Computed values

At the MACE-MPA-0 (machine-learned potential) level, BiSn6In6Cu8Sb3 [Pm] shows a formation energy referenced to the R3m phases of Cu4In3Sn3Sb2 and Cu4In3Sn3Bi2 of 1.646 meV per atom.